Simulation summary

β-Si<sub>3</sub>N<sub>4</sub>(10-10) with 4.5 × 10¹⁴ NH<sub>2</sub>/cm² and 4.5 × 10¹⁴ NH/cm², etch step (*N)3Si(NH2) + HCl(g) → (*N)2SiCl(NH2) + *NH (HCl breaking the Si-N back bond), simulation box with 1.32 nm² in-plane area / r²SCAN+rVV10 (remark: charges from the smooth valence density) / net Bader charge on the atoms originating from the gas, with the products adsorbed: -0.33 e
clean a-Al<sub>2</sub>O<sub>3</sub> surface, etch step CF3I(g) → CF3 (on 1 O) + I (on 1 Al), with the surface's O-Al and O-Al formed, and O-Al parted (CF3I breaking its C-I bond), simulation box with 1.11 nm² in-plane area / r²SCAN+rVV10 (remark: one patch of a glass that a learned potential made; charges from the smooth valence density) / summed Bader partial charge of the atoms supplied by the gas (transition state): 0.01 e / net Bader charge on the atoms originating from the gas, with the products adsorbed: -0.21 e